Calculated properties

formula & space group & case & theory & remark & result \\
\hline
atomic gold adsorbed on a freestanding buckled honeycomb monolayer of antimony & - & - & r2SCAN+rVV10 & depends on the cell's size; not checked against measurements & binding energy of the free neutral atom to the sheet (positive if bound) 2.21 eV \\
clean W(110) & - & dicarbonyl(methylcyclopentadienyl)(nitrosyl)molybdenum adsorbed on a full inhibitor layer of (dimethylamino)trimethylsilane (bound by SiMe3(NMe2) → SiC5H14N* + ½ H2; 2.0 per nm²), surface cell area 1.48 nm², p = 10 Pa & transition-state theory on optB88-vdW//r2SCAN+rVV10 & not checked against measurements; with estimated vibrations & log10 of the equilibrium fractional coverage of the molecular (non-dissociated) precursor state at 250 °C, ignoring its reactions -7.4 \\
($\bar{2}$12) twin plane in monoclinic HfO$_2$ & - & - & DFT (r2SCAN) & not checked against measurements; may depend on the cell's size & separation energy per unit area with respect to the crystal's relaxed free surfaces 1.90 J/m² \\
a-In–Ga–Zn–O with cation ratio In:Ga:Zn = 5:1:3 & - & O atom (bonded to 3 In and 1 Zn; 3.83 Å from the defect) at interstitial H (charge +1; as a hydroxyl; nearest metals Zn at 2.3 Å, Zn at 2.6 Å, In at 2.6 Å, In at 2.6 Å and Ga at 2.8 Å) & HSE06 on r2SCAN geometries & such values missed their lab check; a learned potential made the glass & C_Q(¹⁷O) -2.28 MHz \\
the gas-phase ion-pair formation e⁻ + (CH2SiH2)3 → C3H11Si3⁺ (SMILES [CH]1[SiH2]C[SiH2]C[SiH2]1) (rearranged) + H⁻ + e⁻ & - & parent molecule: 1,3,5-trisilacyclohexane & ωB97M-V//ωB97X-D3(BJ) & not checked against measurements & E$_{th}$ (thermochemical, 0 K) 9.22 eV \\
InGaZnO$_4$ & P2/m, no. 10 & $\mathrm{Hf_{In}}$-$\mathrm{v_{In}}$ pair, Ga and Zn ordered in rows, charge -1, spin 1/2, on the In site with 6 O at a mean 2.19 Å and the In site with 6 O at a mean 2.19 Å, about C1 symmetry, nucleus: O with 1 Zn at 2.02 Å and 2 In at 2.23 Å, with the most spin & hybrid DFT (HSE06) & - & smallest-magnitude principal value of the ¹⁷O hyperfine tensor 82.1 MHz; principal component of A(¹⁷O) with the second-largest magnitude 83.0 MHz; principal component of A(¹⁷O) with the largest absolute value -316 MHz; core contribution to the ¹⁷O Fermi contact term 114 MHz \\
gaseous MoSF & - & name: fluorosulfidomolybdenum & ωB97M-V//ωB97X-D3(BJ) & not checked against measurements & ionization energy without geometry relaxation 8.66 eV; adiabatic IE 8.43 eV; E(neutral) − E(anion) with both at the neutral equilibrium geometry 1.63 eV \\
GaN & P63mc & wurtzite structure, in shear on (11-22) along [-1-123], other stresses relaxed & DFT (r2SCAN) & - & linear-elastic shear modulus 128 GPa \\
clean Cu(111) & - & (cyclopentadienyl)tris(dimethylamido)hafnium adsorbed on a full inhibitor layer of 1-octanethiol (bound by OctSH → C8H17S* + ½ H2; 6.1 per nm²), less one molecule per cell,, 1.48 nm² supercell & r2SCAN+rVV10 & not checked against measurements & energy change on adsorption of the intact molecule (negative if bound) -0.57 eV \\
the aqueous cleavage of the Si-N bond of Si(OH)3-NH2 (a cluster model of silicon nitride) by F⁻ & - & 4 further explicit waters, etchant at 1 mol/L, associative path & ωB97M-V/C-PCM//B3LYP-D4 & this method missed its lab check; the change with temperature is unreliable; ωB97M-V's Si-N barriers are far below those from measured etch rates & log10 of the per-bond transition state theory rate in s⁻¹ at 80 °C in 1 M etchant 5.1 \\
gas-phase reaction GeH3(OtBu) → GeH2 + tBuOH & - & - & ωB97M(2)//PBE0-D3(BJ) & not checked against measurements & ΔH^‡(298 K), single step 234.8 kJ mol⁻¹ \\
Cu adatom on Ru(0001) & - & - & r2SCAN+rVV10 & - & nearest Ru neighbor distance at the minimum-energy binding site 2.50 Å; adsorption height at the most stable site, measured from the clean surface's topmost atom 1.92 Å; atoms-in-molecules (AIM) charge at the lowest-energy site 0.07 e; unsigned Hirshfeld spin moment of the adatom in its ground-state adsorption site 0.00 μ_B \\
an adlayer of atomic H on Si-terminated hexagonal MoSi2(10-11) & - & 1.07 nm² cell & rev-vdW-DF2 & - & electron work function at a surface coverage of 0.9 nm⁻² 4.95 eV; q$_{Bader}$ per adsorbate (average, 0.9 nm⁻²) -0.57 e; electron work function at a surface coverage of 3.7 nm⁻² 4.73 eV; q$_{Bader}$ per adsorbate (average, 3.7 nm⁻²) -0.58 e; electron work function at a surface coverage of 5.6 nm⁻² 4.82 eV; q$_{Bader}$ per adsorbate (average, 5.6 nm⁻²) -0.59 e \\
aqueous cleavage of the Si-Cl bond of Si(OSiH3)3-Cl (a cluster model of SiO2 with leftover Cl) by HF & - & direct mechanism with no adduct intermediate, 3 additional explicit waters, etchant concentration 1 mol/L & ωB97M-V/SMD//B3LYP-D4 & this method missed its lab check & relative Gibbs energy of the pre-reactive complex (25 °C, separated reactants as zero) 37.9 kJ mol⁻¹; Gibbs energy at 25 °C of the activated complex (forming Si···F, breaking Si···Cl, transfer of H) minus that of the isolated reactants 50.9 kJ mol⁻¹; G$_{rel}$ of the product complex (25 °C, reference: infinitely separated reactants) -21.2 kJ mol⁻¹ \\
low-cristobalite SiO$_2$ (101) facet terminated by single silanols at 4.9/nm² & - & surface O atom (bonded to H and Si, and to Zr of the adsorbate; level with the adsorbate-free surface's top heavy atom) beside the adsorbed product of the step O-ZrCl3* + H2O → O-ZrCl2(OH)* + HCl (earlier: ZrCl4 binds at O-H and loses Cl as HCl), coverage = 0.61/nm2 & r2SCAN ΔSCF on r2SCAN+rVV10 geometries & its lab check passed, but had no case like this; the product may have lower forms & O 1s binding energy (referenced to the vacuum level of the adsorbate-free surface, calibrated to one measured line) 539.17 eV; binding energy offset of the oxygen 1s photoemission peak from the substrate's own peak 1.20 eV; O 1s core-level shift excluding final-state screening, relative to the same line of the substrate 0.91 eV; final-state (screening) contribution to the O 1s binding energy shift from the substrate line 0.29 eV \\
elementary step CH$_2$C(O)CHC(C)O* + O* → CH$_2$C(O)CC(C)O* + OH* on Mo(321) & - & - & rev-vdW-DF2 & - & C-H bond length in the transition state (breaking bond) 1.60 Å; TS H···O distance (bond formation) 1.16 Å; imaginary frequency of the transition state (magnitude, rigid slab) 1205 cm-1; net Bader charge of the adsorbate at the transition state -3.45 e; ZPVE correction to the forward barrier height -0.16 eV \\
gas-phase reaction Zr(NH2)(NMe2)3 → Zr(NH2)(NMe2)2 + NMe2 & - & - & ωB97M-V//PBE0-D3(BJ) & not checked against measurements & BDE at 298 K 363.0 kJ mol⁻¹; reaction Gibbs energy, Δ$_r$G, at T = 298 K and p = 1 bar 311 kJ mol⁻¹; reaction Gibbs energy, Δ$_r$G, at T = 500 K and p = 1 bar 274 kJ mol⁻¹; reaction Gibbs energy, Δ$_r$G, at T = 700 K and p = 1 bar 239 kJ mol⁻¹ \\
perovskite BaTiO3 & - & (001) film at -1% biaxial strain, space group Cm & r2SCAN+rVV10 & not checked against measurements; functionals give different space groups & mean bond distance around Ba 2.824 Å; minimum Ba bond distance d$_{min}$ 2.771 Å; effective co-ordination number of barium 11.9; maximum displacement d$_{max}$ of Ba from its ideal site 0.10 Å; mean bond distance around Ti 1.952 Å; minimum Ti bond distance d$_{min}$ 1.844 Å \\
gas-phase reaction [Pb(OiPr)2]2 → 2 Pb(OiPr)2 & - & - & PBE0-D3(BJ) & not checked against measurements & ΔH$_{diss}$ at 298 K 175.1 kJ mol⁻¹; reaction entropy at 298 K and 1 bar 232 J/(mol K) \\
the aqueous reaction H2O + Ge(OH)3(NHGe(OH)3) → Ge(OH)3(NH2) + Ge(OH)4 & - & undissociated molecules at 1 mol/L in pure water, no explicit solvent & PBE0-D3(BJ)/SMD//B3LYP-D4 & checked against only a few measurements & free energy of reaction ΔG$_r$ (T = 25 °C) -20.3 kJ mol⁻¹ \\
N at the Σ5 [001] symmetric tilt grain boundary with (310) boundary plane in fcc Rh & - & solute in interstitial positions, 1.09 per nm² of boundary area & PBEsol + Landauer transport & the same calculation in r2SCAN missed its lab check on pure metals' clean boundaries; may not be converged & segregation-induced change in GB specific resistance 0.005 fΩ m²; areal resistance 0.548 fΩ m²; ⟨R⟩, average electron reflection probability 56.3 %; specific Landauer conductance (per unit area) 1.027 ×10¹⁵ S/m² \\
polar orthorhombic phase (Pca21) of bulk Hf$_{0.5}$Zr$_{0.5}$O$_2$ & - & ordered alloy, at -1% biaxial strain in its (001) plane & LDA on r2SCAN+rVV10 geometries & not checked against measurements & theoretical E$_{gap}$ 3.98 eV \\
gas-phase reaction Zn(OtBu)2 → Zn(OH)(OtBu) + Me2C=CH2 & - & - & transition-state theory on ωB97M-V//PBE0-D3(BJ) & not checked against measurements & common logarithm of the unimolecular rate coefficient in the high-pressure limit (s⁻¹), 200 °C -13.6; common logarithm of the unimolecular rate coefficient in the high-pressure limit (s⁻¹), 300 °C -8.7; common logarithm of the unimolecular rate coefficient in the high-pressure limit (s⁻¹), 400 °C -5.3 \\
complex of NbF$_4$ with SiH$_3$F produced in the gas-phase abstraction reaction between NbF$_5$ and SiH$_3$ & - & spin multiplicity 2 & PW6B95-D3(BJ)//ωB97X-D3(BJ) & not checked against measurements & ΔH_298 with respect to the isolated reactants -150.7 kJ mol⁻¹ \\